zinc blende GeSi, lanthanum-on-silicon substitution, at the chemical-potential limit giving the lowest formation energy, Δμ(La) = -2.26 eV, Δμ(Si) = 0 eV (elemental references) / r²SCAN with HSE06 band edges (remark: not converged with the cell's size; the defect may not keep this charge in a larger cell; not checked against measurements) / E_form at the VBM (q = -2): 6.48 eV
zinc blende aluminum phosphide, interstitial silicon, using elemental reference phases for the atomic chemical potentials / hybrid DFT (HSE06) (remark: a lower state may be missing; the guest may have taken a host atom's site; not checked against measurements) / E_form at the VBM (q = +4): 0.44 eV
cubic indium oxide, interstitial silver, growth conditions chosen to minimise the dopant's formation energy, Ag chemical potential 0 eV referenced to the element / r²SCAN with HSE06 band edges + a hydrogenic model with r²SCAN's band mass (remark: a lower state may be missing; not checked against measurements) / E_form at the VBM (q = 0): 3.47 eV
disilicon dinitride oxide (Cmc21, #36), scandium-on-silicon substitution, at the chemical-potential limit giving the lowest formation energy, Δμ(Sc) = -3.87 eV, Δμ(Si) = -1.6 eV (elemental references) / r²SCAN with HSE06 band edges (remark: not converged with the cell's size; not checked against measurements) / E_form at the VBM (q = -1): 5.70 eV / E_form at the VBM (q = -2): 12.49 eV / E_form (E_F at midgap): 2.39 eV
zinc-blende GaAs (F-43m), Bi on Ga's site, in the growth that favours it most, with chemical potentials relative to the elements of 0 eV for Bi and -0.85 eV for Ga / r²SCAN with HSE06 band edges (remark: not checked against measurements) / E_form at the VBM (q = +2): 0.81 eV / E_form at the VBM (q = +1): 1.04 eV / E_form at the VBM (q = 0): 1.81 eV / E_form at the VBM (q = -1): 3.74 eV / E_form (E_F at midgap): 1.72 eV
wurtzite gallium nitride (P63mc, #186), carbon-on-nitrogen substitution, at the chemical-potential limit giving the lowest formation energy, Δμ(C) = 0 eV, Δμ(N) = -1.3 eV (elemental references) / r²SCAN with HSE06 band edges (remark: the defect may not keep this charge in a larger cell; not checked against measurements) / E_form at the VBM (q = +1): 2.68 eV
tausonite (strontium titanate), lanthanum-on-titanium substitution, at the chemical-potential limit giving the lowest formation energy, Δμ(La) = -7.53 eV, Δμ(Ti) = -8.87 eV (elemental references) / r²SCAN with HSE06 band edges (remark: not converged with the cell's size; not checked against measurements) / E_form at the VBM (q = +1): 2.94 eV / E_form at the VBM (q = 0): 4.10 eV / E_form at the VBM (q = -1): 4.80 eV / E_form (E_F at midgap): 3.13 eV
hexagonal boron nitride, cobalt-on-boron substitution, at the chemical-potential limit giving the lowest formation energy, Δμ(Co) = 0 eV, Δμ(B) = -1.77 eV (elemental references) / r²SCAN+rVV10 with HSE06 band edges (remark: not converged with the cell's size; not checked against measurements) / E_form at the VBM (q = +1): 3.19 eV / E_form at the VBM (q = 0): 4.78 eV / E_form at the VBM (q = -1): 7.71 eV / E_form at the VBM (q = -2): 12.89 eV / E_form (E_F at midgap): 4.78 eV